Calculated properties

- ordered Hf0.5Zr0.5O2 in Pc, #7, H–W defect pair (H_i–W_Hf), net spin 1 μB at charge -2 and 0 μB at charge -3, in a metastable form at charge -3: DD-r²SCAN + one-dimensional multiphonon theory with HSE06 coupling (remark: such values missed their lab check badly, and real capture can be far faster) σn (direct multiphonon, 300 K, q = -2) 9.7e-19 cm²
- Si2N2O in Cmc21, F on O's site next to P on Si's site, charge +1, spin 1/2, about C1 symmetry, nucleus: N with 1 P at 1.64 Å and 2 Si at 1.76 to 1.78 Å, 1.64 Å from the atom with the most spin: HSE ¹⁴N A-tensor eigenvalue of smallest magnitude 6.93 MHz, ¹⁴N principal hyperfine coupling constant (middle by magnitude) 7.24 MHz, largest-magnitude principal component of the nitrogen-14 hyperfine interaction 30.3 MHz, core spin-polarisation contribution to the ¹⁴N Fermi contact term -7.46 MHz
- bare monoclinic WO3(001), ordered monolayer of the carboxylic acid C12H25NO2 (R-COOH → RCOO* + H*, R = 11-aminoundecyl, H* on a surface anion), 1.84 molecules per nm², 1 per cell: rev-vdW-DF2 (remark: this kind of calculation missed its lab check; such changes were mostly too negative; protons moved, so the layer isn't quite the equation's product) ΔWF upon coating (vacuum-level offset, band bending not included) -0.92 eV
- nickel silicide Ni2Si in Pnma, #62, Zr diffusion via vacancies, on Ni's site, paired with a vacancy of Ni, axes b < a < c, rich limits set by the pure elements or spontaneous vacancies, ignoring other compounds: RPBE on r²SCAN geometries (remark: the same calculation in r2SCAN missed its lab check; an upper bound; diffusion in real samples may be far faster) activation energy for diffusion including vacancy formation in the nickel-rich limit 2.39 eV, activation energy for diffusion including vacancy formation in the silicon-rich limit 1.62 eV